Calculated properties

- TcAlGa6Si8O28 [P1]: DFT (r2SCAN) density 4.16 g/cm³, energy above competing phases 72 meV/atom, cohesive energy 5.83 eV/atom
- HgZn3S4 [I-42m]: r2SCAN+rVV10 density 5.26 g/cm³, energy above competing phases 19 meV/atom, cohesive energy 3.02 eV/atom